Simulation summary

| Compound | Case | Method | Shortest Ti-Ir distance [Å] | Bader charge of the Ti solute [e] | Expansion normal to the boundary, relative to the clean one [Å] |
|---|---|---|---|---|---|
| Ti at the Σ5 (310)[001] symmetric tilt grain boundary in fcc Ir | Ir-site substitution, solute areal density 1.07 nm⁻² | r2SCAN meta-GGA | 2.61 | 1.63 | 0.00 |